Ni2MnTeO6 (R3) was studied in r2SCAN meta-GGA, where its net spin moment equals 0.50 μ_B/atom.
Within DFT (PBEsol), Na$_{2}$LiGaH$_{6}$ (sodium lithium gallium hydride) (Fm$\bar{3}$m) is found to have a net spin moment of 0.00 μ_B/atom.
Within r2SCAN meta-GGA, MnFeCoGe (F-43m) is found to have a shear modulus of elasticity of 97 GPa and a modulus of elasticity in tension of 251 GPa.
Within HSE06 hybrid DFT, NaGaSn$_{2}$ intermetallic (C222$_{1}$) is found to have a theoretical min. direct gap of 0.89 eV.